Q: What does r²SCAN+rVV10 give for the reaction Ru(tmm)(CO)3 → C7H5O3Ru* + H* (by C-H scission; Ru(tmm)(CO)3 = tricarbonyl(trimethylenemethane)ruthenium) at a full inhibitor layer of ethanol (bound by EtOH → C2H5O* + ½ H2; 5.9 per nm²) on bare Mo(110) (1.54 nm² cell) (remark: not checked against measurements; an unconfirmed saddle; the inhibitors move aside, over an unknown barrier)?
A: The transition-state energy (relative to the separated reactants) is 0.05 eV, the activation barrier (from the adsorbed state) is 0.54 eV and the shift of the transition-state energy by the inhibitor (inhibited less uninhibited surface, each at its best site) is 5.24 eV.

Q: What does r²SCAN+rVV10 give for a shorted capacitor of polar (Pca21) HfO2 (001) between Si-ended CoSi2(001) electrodes (8 cation planes thick, fluorite-type CoSi2 strained to fit the film, abrupt single-domain model, polarization counted from cubic fluorite, at the interface that the polarization points toward) (remark: not checked against measurements; the electrode is strained by up to 5.6%)?
A: The areal density of contacts from the film's O to the electrode's Si is 7.6 per nm², the shortest length of contacts from the film's O to the electrode's Si is 1.73 Å, the mean length of contacts from the film's O to the electrode's Si is 1.74 Å, the areal density of contacts from the film's Hf to the electrode's Si is 30.6 per nm², the shortest length of contacts from the film's Hf to the electrode's Si is 2.80 Å and the mean length of contacts from the film's Hf to the electrode's Si is 2.93 Å.

Q: What does HSE06 on r²SCAN geometries give for an O atom (of a hydroxyl; neighbours Ga at 1.89 Å (which has 4 O), Zn at 1.96 Å (4 O); H at 0.988 Å; 0.99 Å from the defect) at interstitial H (charge +1; as a hydroxyl; nearest metals Ga at 2.3 Å, Zn at 2.6 Å, Ga at 2.7 Å, Zn at 2.9 Å and Zn at 3.1 Å) in amorphous Ga-Zn oxide (Ga:Zn = 1:5) (remark: such values missed their lab check; a learned potential made the glass)?
A: The quadrupole coupling C_Q of ¹⁷O is -5.67 MHz and the field-gradient asymmetry η is 0.86.

Task: estimate the HSE06 result for a nearest-neighbor B(Si)–Crᵢ pair in Si (charge 0, spin 5/2, about C3v symmetry, nucleus: Si with 1 B at 2.07 Å and 3 Si at 2.39 Å, 4.31 Å from the atom with the most spin) (remark: the isotropic part lacks core polarization).
Answer: principal ²⁹Si hyperfine value (smallest in size) -4.37 MHz, principal ²⁹Si hyperfine value (middle in size) -4.37 MHz and principal ²⁹Si hyperfine value (largest in size) -4.63 MHz

Task: estimate the HSE06 on r²SCAN geometries result for an O atom (bonded to 2 In and 2 Zn; to 3 In and 2 Zn without the defect; 2.88 Å from the defect) at an O vacancy holding one H (charge -1; as H on metal; the missing O was bonded to 3 In and 1 Zn; nearest metals In at 1.9 Å, Zn at 2.3 Å, In at 2.3 Å, In at 2.5 Å and In at 3.7 Å) in a-In–Ga–Zn–O with cation ratio In:Ga:Zn = 5:1:3 (remark: such values missed their lab check; a learned potential made the glass; it may ionize in a larger cell; metals trap two of the electrons, and in HSE06 such forms are almost never as stable as charge +1).
Answer: quadrupole coupling C_Q of ¹⁷O 5.13 MHz

Q: What does PBEsol ΔSCF on HSE06 geometries give for an O atom (bonded to 3 Al at 1.82 to 1.91 Å; 5.2 Å from the defect's centre; 1.4 Å into the amorphous Al2O3 from the interface at the N face (000-1) of Al0.25Ga0.75N) at an O vacancy (charge +2; 2.9 Å into the amorphous Al2O3 from the interface at the N face (000-1) of Al0.25Ga0.75N) in a stack of (0001) Al₀.₂₅Ga₀.₇₅N capped with Al₂O₃ (remark: atoms' shifts narrowly missed their lab check; one small model of the interface; the glass has partly ordered; includes a wider rearrangement of the stack; atoms move off their sites)?
A: The core-level O 1s binding-energy shift (relative to the same atom without the defect) is 2.72 eV, the initial-state part of the O 1s shift (relative to the same atom without the defect) is 2.74 eV and the final-state (screening) part of the O 1s shift (relative to the same atom without the defect) is -0.02 eV.

Task: estimate the LAK on r²SCAN geometries result for a Zn atom (bonded to 4 O and 1 H; to 4 O without the defect; 1.75 Å from the defect) at an O vacancy holding one H (charge -1; as H on metal; the missing O was bonded to 1 Ga and 3 Zn; nearest metals Zn at 1.4 Å, Zn at 1.4 Å, Zn at 1.6 Å, Zn at 3.4 Å and Zn at 3.4 Å) in a-In–Ga–Zn–O with cation ratio In:Ga:Zn = 1:3:6 (remark: such values missed their lab check; a learned potential made the glass; metals trap two of the electrons, and in HSE06 such forms are almost never as stable as charge +1).
Answer: quadrupole coupling C_Q of ⁶⁷Zn 9.0 MHz

Q: What does optB88-vdW//rev-vdW-DF2 give for WO(C₂H₅)F₃ on W(110) (remark: the same calculation in rev-vdW-DF2 missed its lab check)?
A: The formation energy (against W(s), CH4(g), HF(g), H2O(g) and H2(g)) is -3.49 eV.

Q: What does ωB97M-V//PBE0-D3(BJ) give for the gas-phase reaction Mo(EtCp)2H2 + NH3 → Mo(EtCp)H2(NH2) + EtCpH (remark: not checked against measurements)?
A: The reaction enthalpy at 298 K is 218.7 kJ/mol, the Gibbs energy of reaction at 298 K and 1 bar is 197 kJ/mol, the Gibbs energy of reaction at 500 K and 1 bar is 182 kJ/mol and the Gibbs energy of reaction at 700 K and 1 bar is 166 kJ/mol.

Q: What does LAK on r²SCAN geometries give for a Zn atom (bonded to 4 O; 3.18 Å from the defect) at an O vacancy (charge +2; the missing O was bonded to 1 In and 2 Ga; nearest metals In at 1.8 Å, Ga at 2.1 Å, Ga at 2.9 Å, Zn at 3.2 Å and Ga at 3.3 Å) in a-In–Ga–Zn–O with cation ratio In:Ga:Zn = 1:2:1 (remark: such values missed their lab check; a learned potential made the glass)?
A: The quadrupole coupling C_Q of ⁶⁷Zn is -15.7 MHz.

Q: What does PBE0-D3(BJ)//ωB97X-D3(BJ) give for gaseous IrOCl4 (name: tetrachlorooxoiridium) (remark: not checked against measurements; lacks the spin-orbit correction)?
A: The vertical ionization energy is 10.31 eV.

Q: What does PBE0-D4//rev-vdW-DF2 give for the sublimation Ga2(C6H12NO)2(Me)4(s) → Ga2(C6H12NO)2(Me)4(g) (C6H12NO has SMILES CC([O-])=NC(C)(C)C) (molecular crystal, space group P-1, hypothetical packing copied from the Al analogue) (remark: the same calculation in rev-vdW-DF2 missed its lab check on differences between like compounds; a free molecule has an imaginary mode)?
A: The static sublimation energy (no vibrations) is 111.1 kJ/mol, the sublimation enthalpy at 298 K is 104.0 kJ/mol and the D4 dispersion part of the static sublimation energy is 128.1 kJ/mol.

Q: What does LAK on r²SCAN geometries give for heavily doped InGaZnO₄ (R3m) in which 3.1×10²¹ titanium atoms per cm³ replace 25% of the zinc atoms (layered Ga/Zn ordering, periodically repeated neutral impurities, r2SCAN lattice of the pure host crystal, spin-orbit coupling not included) (remark: not checked against measurements; dopant states pin the Fermi level, so the carrier count is an estimate)?
A: The shift of the conduction band edge on doping (aligned at the host's cores) is 0.045 eV, the spectral weight kept by the conduction band edge is 97 %, the share of the conduction band edge on Ti is 1.2 % and the spin splitting of the conduction band edge (minority minus majority) is 0.024 eV.

Task: estimate the HSE06-D3(BJ)//r²SCAN+rVV10 result for the etch step *Al + *OH + HCl(g) + H2O(g) → *Al-Cl + H2O(g) + H2O(g) (HCl turning OH into H2O, with H2O as the proton's relay) on hydroxylated α-Al2O3(0001), with 15.3 bridging OH per nm² (1.37 nm² cell) (remark: not checked against measurements; a barrierless path may exist; a higher saddle may lie on the way; a lower path may exist; the saddle covers only a later part of the step; the saddle may be that of another motion).
Answer: activation barrier (from the start of the path) 1.01 eV, transition-state energy (relative to the separated reactants) -0.42 eV and overall barrier (largest rise from any state to a later one, desorption included) 1.62 eV

Task: estimate the r²SCAN with HSE06 band edges result for Ti(Zr) in hafnium zirconium oxide HfZrO₄ (Cmmm) (remark: the carriers may be the host's own; a charge may not be stable; this method missed its lab check).
Answer: lowest stable charge -2 e

Q: What does ωB97M-V/C-PCM//B3LYP-D4 give for H₃O⁺-promoted P–O hydrolysis of the PSG cluster model PO(OH)₂-OSi(OH)₃ in water (plus 3 explicit H2O, etchant conc. 1 M, proceeding associatively) (remark: this method missed its lab check; probably too high, as the hydronium must stay beside the bond)?
A: The Gibbs energy barrier at 25 °C (largest rise from the reactants or any minimum reached first) is 120.4 kJ/mol and the log10 of the Eyring rate per bond in s⁻¹ (25 °C, 1 mol/L of etchant) is -8.3.

Task: estimate the PBEsol result for perovskite NaTaO3 ((001) film at 0% biaxial strain, space group Pnma, pseudocubic axes a ≤ b, single domain at 0 K and fixed strain) (remark: the same calculation in r2SCAN+rVV10 missed its lab check; the soft mode is very sensitive to the pseudopotentials).
Answer: mean static permittivity 164, static permittivity normal to the film 169, static permittivity along a 149, static permittivity along b 173 and static permittivity along c 170

Task: estimate the LAK ΔSCF on r²SCAN geometries result for a Ga atom (with a share of the trapped electrons; neighbours O at 1.87 and 1.91 Å; H at 1.66 Å; nearest metal Ga at 2.41 Å; 1.66 Å from the defect) at an O vacancy holding one H (charge -1; as H on metal; the missing O was bonded to 4 Ga; nearest metals Ga at 1.9 Å, Ga at 2.1 Å, Ga at 2.2 Å, Ga at 2.3 Å and Ga at 3.2 Å) in Ga₂O₃ in the amorphous phase (remark: not checked against measurements; a learned potential made the glass; metals trap two of the electrons, and in HSE06 such forms are almost never as stable as charge +1; without the cell's charged background, about 0.2 eV higher per unit of positive charge).
Answer: core-level Ga 2p binding-energy shift (relative to its element's mean in the defect-free film) -0.49 eV

Q: What does transition-state theory on HSE06-D3(BJ)//r²SCAN+rVV10 give for the reaction O-[C6H11]* + Ru(EtCp)2 → O-Ru(EtCp)* + [C6H11]EtCp (Ru(EtCp)2 = bis(ethylcyclopentadienyl)ruthenium) at a full inhibitor layer of 3-hexyne (bound by hexyne + H* → C6H11*; 2.5 per nm²) on a-HfO₂ with an OH site density of 6.7 sites/nm² (surface cell area 1.19 nm², p = 10 Pa) (remark: not checked against measurements; an unconfirmed saddle; one patch of a glass that a learned potential made; with estimated vibrations)?
A: The log10 of the rate constant of the reaction from the adsorbed state in s⁻¹ (250 °C) is -26.0.

Task: estimate the PBEsol on HSE06 geometries result for a nearest-neighbor B(Si)–Hᵢ pair in 4H-SiC (4H polytype, charge -1, spin 1/2, on the hexagonal site of Si, about C3v symmetry, nucleus: Si with 4 C at 1.88 to 1.91 Å, 3.09 Å from the atom with the most spin, mean of 6 alike) (remark: the isotropic part lacks core polarization).
Answer: isotropic ²⁹Si hyperfine coupling a -6.50 MHz and axial ²⁹Si hyperfine coupling b (A∥ = a + 2b) -1.59 MHz

Task: estimate the scalar-relativistic r²SCAN result for a pair of neutral Pd and W atoms in vacuum (lowest-energy state found, zero impact parameter, as a function of c.m. collision energy) (remark: not checked against measurements).
Answer: distance of closest approach (at 300 eV) 0.953 Å, distance of closest approach (at 1000 eV) 0.725 Å and distance of closest approach (at 3000 eV) 0.534 Å

Task: estimate the ωB97X-D3(BJ) result for gaseous GaMeCl⁺ (singlet, cation of: chloro(methyl)gallium).
Answer: zero-point energy 1.028 eV, lowest harmonic wavenumber 126 cm-1 and highest harmonic wavenumber 3184 cm-1

Task: estimate the rev-vdW-DF2 result for an antiparallel SnSe₂ homobilayer switching from AbC AcB to AbC BaC stacking by interlayer sliding (under +2% biaxial strain, stacking listed bottom to top, anions in uppercase) (remark: not checked against measurements; sensitive to the choice of valence shells).
Answer: interlayer binding energy 19.20 meV/Å², sliding barrier 31.48 meV per unit cell, sliding barrier per area 2.371 meV/Å² and peak interlayer shear stress 526 MPa

Task: estimate the harmonic transition-state theory on r²SCAN+rVV10//rev-vdW-DF2 result for the surface reaction CH₃C(C)CC(CH₂)CH₂(ads) + O(ads) → CH₃C(C)CC(CH)CH₂(ads) + OH(ads) on Ru(101̄5) (remark: the same calculation in rev-vdW-DF2 missed its lab check on barriers).
Answer: log10 of the forward rate constant in s⁻¹ (200 °C, per site at unit coverages) -2.6, log10 of the forward rate constant in s⁻¹ (300 °C, per site at unit coverages) 0.2, log10 of the forward rate constant in s⁻¹ (400 °C, per site at unit coverages) 2.2 and log10 of the backward rate constant in s⁻¹ (300 °C, per site at unit coverages) 2.1

Task: estimate the DD-RSH-CAM result for Crᵢ in α-quartz SiO₂ (remark: a lower state may be missing; less sure for a partly filled d or f shell; the host's gap may be too wide; this method missed its lab check).
Answer: transition level above valence band (-1/-2) 9.67 eV, transition level below conduction band (-1/-2) 1.25 eV, transition level above valence band (-2/-4) 10.51 eV and transition level below conduction band (-2/-4) 0.41 eV

Task: estimate the PBE0-D3(BJ) result for the gas-phase reaction RhCp(cod) + NH3 → Rh(NH2)(cod) + CpH (cod: 1,5-cyclooctadiene) (remark: not checked against measurements; the saddle lies below the separated products; the barrier from the reactants' complex may be much higher).
Answer: activation enthalpy at 298 K (one step, from separated reactants) 145.7 kJ/mol and activation entropy at 298 K and 1 bar (one step, from separated reactants) -154 J/(mol K)

Q: What does transition-state theory on HSE06-D3(BJ)//r²SCAN+rVV10 give for the reaction MoO2Cl2 → MoO2Cl* + Cl* at a full inhibitor layer of aniline (bound by aniline + OH* → C6H6N* + H2O; 4.3 per nm²), less one molecule per cell, on amorphous InGaZnO4 with 6.9 OH per nm² (1.16 nm² cell, gas at 10 Pa) (remark: not checked against measurements; one patch of a glass that a learned potential made; the slab has a lower form; with estimated vibrations)?
A: The log10 of the rate constant of the reaction from the adsorbed state in s⁻¹ (400 °C) is 4.2.

Task: estimate the r²SCAN-D4//ωB97X-D3(BJ) result for the gas-phase dissociative ionization e⁻ + EtC≡CEt → CH3CH2CCCH2⁺ + CH3 + 2 e⁻ (parent molecule: 3-hexyne).
Answer: thermochemical threshold energy at 0 K 10.59 eV

Q: What does r2SCAN give for the 54 Zn atoms in amorphous In-Zn oxide (In:Zn = 1:3) (defect-free, quenched sample 2) (remark: not checked against measurements; a learned potential made the glass)?
A: The standard deviation over atoms of the initial-state Zn 1s shift is 0.25 eV, the lowest initial-state Zn 1s binding-energy shift (relative to their mean) is -0.51 eV and the highest initial-state Zn 1s binding-energy shift (relative to their mean) is 0.69 eV.

Task: estimate the r²SCAN+rVV10 result for a lone silver (Ag) atom on free-standing pristine monolayer 1H-MoS₂, lattice stretched 6% in both in-plane directions (adsorption site, 81-atom periodic sheet) (remark: the spin state depends on the k-mesh).
Answer: highest filled level relative to the vacuum (on the atom's side) -5.06 eV and lowest empty level relative to the vacuum (on the atom's side) -4.91 eV

Q: What does r2SCAN give for BAs (F4̄3m) ((111)[112̄] shear loading, all other σij = 0)?
A: The strain energy (at 42% shear strain) is 548.0 meV/atom, the strain energy (at 45.5% shear strain) is 610.1 meV/atom and the strain energy (at 49% shear strain) is 671.5 meV/atom.

Task: estimate the PBEsol result for B at the Ir(111)/TaN(0001) coincidence interface with Ta-terminated WC-type TaN (one solute per 1.02 nm² of interface, lattice-matched at 16:13 surface cells with a 13.9° twist, mismatch strain of 2.7% and 2.7% taken up by TaN) (remark: the same calculation in r2SCAN missed its lab check; an idealized interface, with no sites tried inside the TaN; the conductor would break within itself first).
Answer: Rice-Wang change in the work of separation per solute atom (negative if embrittling) (solute on the Ir fracture surface) -0.26 eV